{"compound": "amorphous In-Ga-Zn-O (In:Ga:Zn = 1:4:1)", "system": "O atom (bonded to 3 Ga and 1 Zn; 3.95 Å from the defect) at an O vacancy with one H 3.1 Å away (charge -1; as H on metal; the missing O was bonded to 3 Ga; the metals nearest to the vacant site are Ga at 1.6 Å, Ga at 2.3 Å, Ga at 2.6 Å, Ga at 3.0 Å and Zn at 3.2 Å)", "method": "LAK on r2SCAN geometries", "remark": "such values missed their lab check; a learned potential made the glass; it may ionize in a larger cell; metals trap two of the electrons, and in HSE06 such forms are almost never as stable as charge +1; includes a lasting rearrangement of the glass", "electric quadrupole coupling constant C_Q of the O-17 nucleus [MHz]": 2.04}
{"compound": "a-InGaO (In:Ga = 1:5)", "system": "O atom (bonded to 3 Ga; 3.92 Å from the defect) at interstitial H (charge -1; as H on metal; nearest metals Ga at 1.6 Å, Ga at 2.1 Å, In at 2.9 Å, Ga at 3.0 Å and Ga at 3.0 Å)", "method": "LAK on r2SCAN geometries", "remark": "such values missed their lab check; a learned potential made the glass; usually not the lowest form at this charge", "electric quadrupole coupling constant C_Q of the O-17 nucleus [MHz]": 4.45}
{"compound": "a-GaZnO (Ga:Zn = 1:1)", "system": "O atom (bonded to 1 Ga and 2 Zn; 2.68 Å from the defect) at interstitial H (charge -1; as H on metal; nearest metals Zn at 1.7 Å, Zn at 1.8 Å, Ga at 3.0 Å, Ga at 3.1 Å and Ga at 3.1 Å)", "method": "DFT-r2SCAN", "remark": "such values missed their lab check; a learned potential made the glass; usually not the lowest form at this charge", "electric quadrupole coupling constant C_Q of the O-17 nucleus [MHz]": 5.40, "electric field gradient asymmetry parameter": 0.47}
{"compound": "amorphous In-Ga-Zn-O (In:Ga:Zn = 3:2:1)", "system": "O atom (bonded to 1 In, 2 Ga and 1 Zn; 2.93 Å from the defect) at interstitial H (charge -1; as H on metal; nearest metals In at 1.8 Å, Ga at 2.0 Å, Zn at 2.0 Å, Ga at 2.8 Å and Ga at 3.1 Å)", "method": "HSE06 on r2SCAN geometries", "remark": "such values missed their lab check; a learned potential made the glass; usually not the lowest form at this charge", "electric quadrupole coupling constant C_Q of the O-17 nucleus [MHz]": 2.33}
{"compound": "a-InZnO (In:Zn = 1:1)", "system": "O atom (bonded to 2 In and 1 Zn at 1.90 to 2.09 Å), no defects, quench #6", "method": "LAK on r2SCAN geometries", "remark": "such values missed their lab check; a learned potential made the glass", "electric quadrupole coupling constant C_Q of the O-17 nucleus [MHz]": 4.56}
{"compound": "amorphous In-Zn oxide (In:Zn = 1:2)", "system": "O atom (bonded to 2 In and 2 Zn; 2.98 Å from the defect) at an O vacancy (charge +2; the missing O was bonded to 2 In and 2 Zn; nearest metals Zn at 2.2 Å, In at 2.5 Å, Zn at 2.6 Å, In at 2.6 Å and Zn at 3.3 Å)", "method": "DFT-r2SCAN", "remark": "such values missed their lab check; a learned potential made the glass", "electric quadrupole coupling constant C_Q of the O-17 nucleus [MHz]": 2.64, "electric field gradient asymmetry parameter": 0.38}
{"compound": "amorphous In-Ga-Zn-O (In:Ga:Zn = 1:3:6)", "system": "O atom (bonded to 1 Ga and 3 Zn at 1.86 to 2.07 Å), no defects, quench #6", "method": "r2SCAN with semicore states", "remark": "such values missed their lab check; a learned potential made the glass", "electric quadrupole coupling constant C_Q of the O-17 nucleus [MHz]": -2.21}
{"compound": "amorphous In-Ga-Zn oxide (In:Ga:Zn = 2:1:3)", "system": "O atom (bonded to 2 In and 2 Zn at 1.94 to 2.59 Å), defect-free, quenched sample 5", "method": "r2SCAN with semicore states", "remark": "such values missed their lab check; a learned potential made the glass", "electric quadrupole coupling constant C_Q of the O-17 nucleus [MHz]": -1.79}
{"compound": "amorphous In-Ga-Zn-O (In:Ga:Zn = 2:3:1)", "system": "O atom (bonded to 2 Ga and 1 Zn; to 1 In, 1 Ga and 1 Zn without the defect; 3.40 Å from the defect) at an O vacancy with one H 3.9 Å away (charge -1; as H on metal; the missing O was bonded to 1 In, 2 Ga and 1 Zn; the metals nearest to the vacant site are Zn at 1.5 Å, Ga at 1.8 Å, Ga at 2.1 Å, Zn at 2.6 Å and In at 3.6 Å)", "method": "LAK on r2SCAN geometries", "remark": "such values missed their lab check; a learned potential made the glass; metals trap two of the electrons, and in HSE06 such forms are almost never as stable as charge +1", "electric quadrupole coupling constant C_Q of the O-17 nucleus [MHz]": 4.71}
{"compound": "amorphous In2O3", "system": "O atom (bonded to 4 In; 3.63 Å from the defect) at an O vacancy (charge 0; the missing O was bonded to 4 In; nearest metals In at 1.9 Å, In at 2.0 Å, In at 2.4 Å, In at 2.5 Å and In at 3.6 Å)", "method": "DFT-r2SCAN", "remark": "such values missed their lab check; a learned potential made the glass; it may ionize in a larger cell", "electric quadrupole coupling constant C_Q of the O-17 nucleus [MHz]": 1.35, "electric field gradient asymmetry parameter": 0.29}
{"compound": "amorphous In-Ga-Zn-O (In:Ga:Zn = 2:1:1)", "system": "O atom (bonded to 1 In, 1 Ga and 1 Zn; 3.88 Å from the defect) at an O vacancy (charge +2; the missing O was bonded to 1 In, 2 Ga and 1 Zn; nearest metals In at 1.9 Å, Ga at 2.2 Å, Zn at 2.2 Å, Ga at 2.3 Å and Zn at 2.9 Å)", "method": "DFT-r2SCAN", "remark": "such values missed their lab check; a learned potential made the glass", "electric quadrupole coupling constant C_Q of the O-17 nucleus [MHz]": 4.54, "electric field gradient asymmetry parameter": 0.52}
{"compound": "amorphous In-Ga-Zn-O (In:Ga:Zn = 2:1:2)", "system": "O atom (bonded to 2 Ga and 1 Zn; 2.50 Å from the defect) at interstitial H (charge +1; as a hydroxyl; nearest metals Ga at 2.5 Å, Ga at 2.5 Å, Zn at 2.6 Å, In at 2.7 Å and In at 2.7 Å)", "method": "DFT-r2SCAN", "remark": "such values missed their lab check; a learned potential made the glass; includes a lasting rearrangement of the glass", "electric quadrupole coupling constant C_Q of the O-17 nucleus [MHz]": 5.20, "electric field gradient asymmetry parameter": 0.65}
{"compound": "a-InGaO (In:Ga = 1:2)", "system": "O atom (bonded to 2 In and 2 Ga; 2.13 Å from the defect) at an O vacancy with one H 3.6 Å away (charge -1; as H on metal; the missing O was bonded to 1 In and 2 Ga; the metals nearest to the vacant site are In at 1.5 Å, Ga at 1.7 Å, In at 2.5 Å, Ga at 3.0 Å and Ga at 3.3 Å)", "method": "LAK on r2SCAN geometries", "remark": "such values missed their lab check; a learned potential made the glass; metals trap two of the electrons, and in HSE06 such forms are almost never as stable as charge +1", "electric quadrupole coupling constant C_Q of the O-17 nucleus [MHz]": 1.18}
{"compound": "reduced-density amorphous InGaZnO4 (ρ = 5.24 g cm⁻³)", "system": "O atom (bonded to 2 In and 1 Zn; 2.77 Å from the defect) at an O vacancy with one H 2.4 Å away (charge -1; as H on metal; the missing O was bonded to 1 Ga and 2 Zn; the metals nearest to the vacant site are Zn at 1.5 Å, Ga at 1.6 Å, Zn at 1.6 Å, Zn at 3.5 Å and Ga at 3.6 Å)", "method": "LAK on r2SCAN geometries", "remark": "such values missed their lab check; a learned potential made the glass; metals trap two of the electrons, and in HSE06 such forms are almost never as stable as charge +1", "electric quadrupole coupling constant C_Q of the O-17 nucleus [MHz]": 4.03}
{"compound": "a-GaZnO (Ga:Zn = 1:5)", "system": "O atom (bonded to 4 Zn at 1.90 to 2.32 Å), no defects, quench #3", "method": "r2SCAN with semicore states", "remark": "such values missed their lab check; a learned potential made the glass", "electric quadrupole coupling constant C_Q of the O-17 nucleus [MHz]": 2.83}
{"compound": "a-InGaO (In:Ga = 3:1)", "system": "O atom (bonded to 3 In and 1 Ga at 1.97 to 2.34 Å), no defects, quench #8", "method": "LAK on r2SCAN geometries", "remark": "such values missed their lab check; a learned potential made the glass; the sign means little, as η is near 1", "electric quadrupole coupling constant C_Q of the O-17 nucleus [MHz]": 1.92}
{"compound": "amorphous In-Ga-Zn-O (In:Ga:Zn = 5:1:3)", "system": "O atom (bonded to 3 In at 2.04 to 2.10 Å), no defects, quench #5", "method": "LAK on r2SCAN geometries", "remark": "such values missed their lab check; a learned potential made the glass", "electric quadrupole coupling constant C_Q of the O-17 nucleus [MHz]": 3.70}
{"compound": "amorphous Ga-Zn oxide (Ga:Zn = 5:1)", "system": "O atom (bonded to 3 Ga and 1 Zn; 3.73 Å from the defect) at an O vacancy holding one H (charge +1; as H on metal; the missing O was bonded to 3 Ga; nearest metals Ga at 1.7 Å, Ga at 2.3 Å, Ga at 2.5 Å, Ga at 2.9 Å and Ga at 3.3 Å)", "method": "HSE06 on r2SCAN geometries", "remark": "such values missed their lab check; a learned potential made the glass", "electric quadrupole coupling constant C_Q of the O-17 nucleus [MHz]": 3.33}
{"compound": "a-GaZnO (Ga:Zn = 2:1)", "system": "O atom (bonded to 2 Ga and 2 Zn at 1.93 to 2.08 Å), no defects, quench #8", "method": "LAK on r2SCAN geometries", "remark": "such values missed their lab check; a learned potential made the glass", "electric quadrupole coupling constant C_Q of the O-17 nucleus [MHz]": 2.44}
{"compound": "amorphous In-Ga-Zn-O (In:Ga:Zn = 3:1:1)", "system": "O atom (bonded to 4 In; 2.62 Å from the defect) at an O vacancy holding one H (charge +1; as H on metal; the missing O was bonded to 2 In and 2 Zn; nearest metals Zn at 1.5 Å, In at 2.2 Å, In at 2.3 Å, Zn at 2.3 Å and Zn at 3.4 Å)", "method": "LAK on r2SCAN geometries", "remark": "such values missed their lab check; a learned potential made the glass; the sign means little, as η is near 1", "electric quadrupole coupling constant C_Q of the O-17 nucleus [MHz]": 1.42}
{"compound": "a-GaZnO (Ga:Zn = 1:2)", "system": "O atom (bonded to 3 Ga; 3.36 Å from the defect) at an O vacancy (charge +2; the missing O was bonded to 1 Ga and 3 Zn; nearest metals Zn at 2.5 Å, Zn at 2.7 Å, Zn at 2.8 Å, Zn at 2.9 Å and Ga at 3.0 Å)", "method": "HSE06 on r2SCAN geometries", "remark": "such values missed their lab check; a learned potential made the glass; includes a lasting rearrangement of the glass", "electric quadrupole coupling constant C_Q of the O-17 nucleus [MHz]": 6.35}
{"compound": "amorphous In-Zn oxide (In:Zn = 2:1)", "system": "O atom (bonded to 1 In and 3 Zn; 2.82 Å from the defect) at interstitial H (charge -1; as H on metal; nearest metals In at 1.8 Å, In at 2.0 Å, Zn at 2.9 Å, Zn at 3.1 Å and In at 3.4 Å)", "method": "LAK on r2SCAN geometries", "remark": "such values missed their lab check; a learned potential made the glass; usually not the lowest form at this charge", "electric quadrupole coupling constant C_Q of the O-17 nucleus [MHz]": 1.66}
{"compound": "a-InZnO (In:Zn = 5:1)", "system": "O atom (bonded to 4 In; 3.81 Å from the defect) at interstitial H (charge +1; as a hydroxyl; nearest metals Zn at 2.3 Å, In at 2.4 Å, In at 2.4 Å, In at 2.6 Å and In at 3.7 Å)", "method": "DFT-r2SCAN", "remark": "such values missed their lab check; a learned potential made the glass", "electric quadrupole coupling constant C_Q of the O-17 nucleus [MHz]": 1.57, "electric field gradient asymmetry parameter": 0.67}
{"compound": "amorphous In-Ga-Zn-O (In:Ga:Zn = 1:2:1)", "system": "O atom (bonded to 3 Ga and 1 Zn; 3.45 Å from the defect) at an O vacancy with one H 2.4 Å away (charge -1; as H on metal; the missing O was bonded to 3 Ga; the metals nearest to the vacant site are Ga at 1.4 Å, Zn at 2.0 Å, Ga at 2.3 Å, Zn at 3.0 Å and Ga at 3.2 Å)", "method": "LAK on r2SCAN geometries", "remark": "such values missed their lab check; a learned potential made the glass; metals trap two of the electrons, and in HSE06 such forms are almost never as stable as charge +1; the sign means little, as η is near 1", "electric quadrupole coupling constant C_Q of the O-17 nucleus [MHz]": -2.12}
{"compound": "a-InGaO (In:Ga = 2:1)", "system": "O atom (bonded to 3 In; 3.90 Å from the defect) at an O vacancy (charge +2; the missing O was bonded to 2 In and 1 Ga; nearest metals Ga at 2.0 Å, In at 2.2 Å, In at 2.6 Å, In at 3.0 Å and Ga at 3.4 Å)", "method": "HSE06 on r2SCAN geometries", "remark": "such values missed their lab check; a learned potential made the glass", "electric quadrupole coupling constant C_Q of the O-17 nucleus [MHz]": 4.49}
{"compound": "a-InGaO (In:Ga = 1:1)", "system": "O atom (bonded to 2 In and 1 Ga at 1.86 to 2.19 Å), no defects, quench #6", "method": "r2SCAN with semicore states", "remark": "such values missed their lab check; a learned potential made the glass", "electric quadrupole coupling constant C_Q of the O-17 nucleus [MHz]": 3.88}
{"compound": "amorphous In-Ga-Zn-O (In:Ga:Zn = 1:1:4)", "system": "O atom (bonded to 1 In and 3 Zn; 2.84 Å from the defect) at an O vacancy holding one H (charge +1; as H on metal; the missing O was bonded to 1 Ga and 2 Zn; nearest metals Ga at 1.8 Å, Zn at 2.1 Å, Zn at 2.8 Å, Zn at 3.2 Å and Zn at 3.3 Å)", "method": "LAK on r2SCAN geometries", "remark": "such values missed their lab check; a learned potential made the glass", "electric quadrupole coupling constant C_Q of the O-17 nucleus [MHz]": -1.85}
{"compound": "non-crystalline Ga2O3", "system": "O atom (bonded to 3 Ga; 3.46 Å from the defect) at an O vacancy holding one H (charge -1; as H on metal; the missing O was bonded to 3 Ga; nearest metals Ga at 1.4 Å, Ga at 1.5 Å, Ga at 2.6 Å, Ga at 2.8 Å and Ga at 3.4 Å)", "method": "DFT-r2SCAN", "remark": "such values missed their lab check; a learned potential made the glass; the structure isn't a minimum in HSE06; metals trap two of the electrons", "electric quadrupole coupling constant C_Q of the O-17 nucleus [MHz]": 6.46, "electric field gradient asymmetry parameter": 0.26}
{"compound": "amorphous In-Ga-Zn oxide (In:Ga:Zn = 4:1:1)", "system": "O atom (bonded to 3 In; 2.63 Å from the defect) at interstitial H (charge -1; as H on metal; nearest metals In at 1.9 Å, In at 2.0 Å, In at 2.7 Å, In at 2.9 Å and In at 3.5 Å)", "method": "LAK on r2SCAN geometries", "remark": "such values missed their lab check; a learned potential made the glass; usually not the lowest form at this charge", "electric quadrupole coupling constant C_Q of the O-17 nucleus [MHz]": 3.52}
{"compound": "amorphous In-Ga-Zn oxide (In:Ga:Zn = 1:1:2)", "system": "O atom (bonded to 2 In and 1 Zn; 3.43 Å from the defect) at an O vacancy holding one H (charge -1; as H on metal; the missing O was bonded to 1 Ga and 2 Zn; nearest metals Zn at 1.6 Å, Ga at 1.7 Å, Zn at 2.1 Å, Zn at 3.2 Å and Ga at 3.3 Å)", "method": "DFT-r2SCAN", "remark": "such values missed their lab check; a learned potential made the glass; it may ionize in a larger cell; metals trap two of the electrons, and in HSE06 such forms are almost never as stable as charge +1", "electric quadrupole coupling constant C_Q of the O-17 nucleus [MHz]": 5.19, "electric field gradient asymmetry parameter": 0.63}
{"compound": "amorphous In-Ga-Zn oxide (In:Ga:Zn = 3:1:2)", "system": "O atom (bonded to 2 In and 2 Zn; 3.45 Å from the defect) at an O vacancy (charge +2; the missing O was bonded to 2 In, 1 Ga and 1 Zn; nearest metals In at 1.9 Å, Ga at 2.0 Å, In at 2.6 Å, In at 2.9 Å and Zn at 3.2 Å)", "method": "DFT-r2SCAN", "remark": "such values missed their lab check; a learned potential made the glass; includes a lasting rearrangement of the glass", "electric quadrupole coupling constant C_Q of the O-17 nucleus [MHz]": 2.47, "electric field gradient asymmetry parameter": 0.85}
{"compound": "amorphous In-Zn oxide (In:Zn = 1:5)", "system": "O atom (bonded to 1 In and 3 Zn; 3.62 Å from the defect) at interstitial H (charge -1; as a hydroxyl; nearest metals Zn at 2.4 Å, Zn at 2.6 Å, Zn at 2.7 Å, Zn at 2.9 Å and Zn at 3.0 Å)", "method": "DFT-r2SCAN", "remark": "such values missed their lab check; a learned potential made the glass; it may ionize in a larger cell; metals trap two of the electrons, and in HSE06 such forms are almost never as stable as charge +1", "electric quadrupole coupling constant C_Q of the O-17 nucleus [MHz]": 3.28, "electric field gradient asymmetry parameter": 0.51}